First-principles data

- NaS2 (110) (I-42d, No. 122), 10.3 Å film: HSE06@PBE calculated VBM–CBM gap 2.92 eV